[DFT (r2SCAN)] Al1 Fe2 Tm6 in Immm: mass of Al taken up in step 1 relative to initial sample mass = 4.1 %
[DFT (r2SCAN)] 4H-SiC with an Al0.8Sr0.2O1.4 overlayer (remark: a learned potential made the glass): gate dielectric density = 3.07 g cm⁻³, high-frequency dielectric constant of the insulator = 2.59
[r2SCAN+rVV10 with HSE06 band edges] cubic Ar (111)/rhombohedral Al2O3 (0001) stack: valence band discontinuity ΔEv (positive if higher in Ar) = -3.75 eV, conduction band discontinuity ΔEc (positive if higher in Ar) = -1.54 eV
[r2SCAN+rVV10] cubic SrHg (100) on top of cubic CsPbBr3 (100) (remark: this method failed a lab check: work of separation): interface separation energy = 0.966 J m-2
[r2SCAN+rVV10] MoS2/CdI2 vdW heterojunction: Eb = 12.9 meV/Å^2, interface spacing = 3.61 Å, potential step due to the interface dipole = 0.0983 eV
[r2SCAN+rVV10] Fm-3m MgO(100) on Pnma GeSe(100): interface separation energy = 0.462 J m-2, minimum interfacial distance = 3.02 Å, interface dipole potential step ΔV = -0.343 eV
[DFT (r2SCAN)] Ca1 Mg5 Sb4 in P-3m1, temperature: 1000, phases: crystal: volume of the crystal at 1000 K from ab initio molecular dynamics = 29.20 A^3/atom
[r2SCAN+rVV10] C15 YRh2 (100) on top of cubic Cs2PtCl6 (100), coincidence cell 2: minimum interfacial distance = 2.42 Å, interface dipole potential step ΔV = 0.271 eV
[r2SCAN+rVV10] P63/mmc Ti3SiC2(0001) on P63/mmc V2AlC(0001): interface separation energy = 4.99 J m-2, minimum interfacial distance = 2.47 Å, CPD = 0.0313 eV
[r2SCAN+rVV10] rhombohedral MgTiO3 (0001) on top of cubic GeTe (111), coincidence cell 2: interface separation energy = 0.772 J m-2, minimum interfacial distance = 1.95 Å, interface dipole potential step ΔV = -2.78 eV
[r2SCAN+rVV10 with HSE06 band edges] tetragonal Bi2O2Te (112)/trigonal BaMg2As2 (10-11) stack: valence band discontinuity ΔEv (positive if higher in Bi2O2Te) = -0.178 eV, conduction band discontinuity ΔEc (positive if higher in Bi2O2Te) = -1.55 eV
[r2SCAN+rVV10] P-6m2 TaN(10-10) on F-43m HoNiSb(100): minimum interfacial distance = 1.98 Å, interface dipole potential step ΔV = 1.77 eV
[HSE06 + SOC] AlPSb (Sb fraction 0.875)/InAs heterojunction, coherently strained to (001)-oriented InAs: conduction band discontinuity ΔEc (positive if higher in InAs) = -1.27 eV, valence band discontinuity ΔEv (positive if higher in AlP0.125Sb0.875) = 0.148 eV, calculated Eg(AlP0.125Sb0.875) = 1.42 eV, calculated Eg(InAs) = 0.300 eV
[r2SCAN+rVV10] monoclinic TaSb2 (001) on top of hexagonal CdS (10-10) (remark: this method failed a lab check: work of separation): interface separation energy = 1.51 J m-2
[DFT (r2SCAN)] GaN with an Al0.6Ge0.4O1.7 overlayer (remark: a learned potential made the glass): gate dielectric density = 3.27 g cm⁻³, high-frequency dielectric constant of the insulator = 2.61
[r2SCAN+rVV10] ZrSe3/PbI2 vdW heterojunction: Eb = 11.4 meV/Å^2, interface spacing = 3.65 Å, potential step due to the interface dipole = 0.0209 eV
[r2SCAN+rVV10] hexagonal MoTe2 (0001) on top of orthorhombic CaCl2 (010): interface separation energy = 0.175 J m-2, minimum interfacial distance = 3.53 Å, interface dipole potential step ΔV = -0.498 eV
[G0W0 from r2SCAN (with r2SCAN's spin-orbit coupling added)] yttrium hafnate pyrochlore: calculated ΔEg (direct minus fundamental, SOC-corrected G0W0) = 0.00 eV
[DFT (r2SCAN)] Er3Si5 contact to Ga2AsSb (110): interfacial energy = 0.111 J m-2
[DFT (r2SCAN)] YAs contact to GaSb (110): interfacial energy = 0.105 J m-2
[r2SCAN+rVV10 with HSE06 band edges] cubic AuZn (111)/trigonal BaMg2As2 (0001) contact (remark: this method failed a lab check: a barrier's change between two metals on one substrate): barrier height ΦBn = 0.830 eV, barrier height ΦBp = 0.743 eV
[r2SCAN+rVV10 with HSE06 band edges] tetragonal CrO2 (100)/tetragonal Bi2OS2 (001) contact (remark: this method failed a lab check: a barrier's change between two metals on one substrate): barrier height ΦBp = 0.0833 eV
[r2SCAN+rVV10] CuPt-ordered GaAs0.5P0.5: compression modulus = 82 GPa
[r2SCAN+rVV10 with HSE06 band edges] R-3c LaAlO3(0001) on R-3m AgScO2(0001): valence band discontinuity ΔEv (positive if higher in LaAlO3) = -1.08 eV, conduction band discontinuity ΔEc (positive if higher in LaAlO3) = 0.643 eV